Calculated properties

At the r²SCAN+rVV10 level, orthorhombic Ga₂NiIr₂Ti₃Si (Amm2) shows a mixing enthalpy with respect to P6̄2m Ti₃Ir₂NiGa₃ and P6̄2m Ti₃Ir₂NiSi₃ of -21.13 meV per atom.